Calculated properties

formula & system & functional & remark & result \\
\hline
amorphous SiO2 with 4.1 OH per nm² & reaction O-H* + O-SiCl3* → (O)2SiCl2* + HCl (later ligand exchange; following O-H* + SiCl4 → O-SiCl3* + HCl; the grafted Si is bonded to one O of the surface), 1.45 nm² cell & r²SCAN+rVV10 & one patch of a glass that a learned potential made & Si-O bond length of the newly formed bond in the product 1.64 Å; H-O bond length of the newly formed bond in the product 0.97 Å \\
hydroxylated (0001) surface of α-Al$_{2}$O$_{3}$ with a bridging OH density of 15.3 nm⁻² & reaction O-H* + O-SiH2Cl* → (O)2SiH2* + HCl (later ligand exchange; following O-H* + SiH2Cl2 → O-SiH2Cl* + HCl; the grafted Si is bonded to one O of the surface), 1.37 nm² surface cell & r²SCAN+rVV10 & - & Si-O bond length of the newly formed bond in the product 1.65 Å \\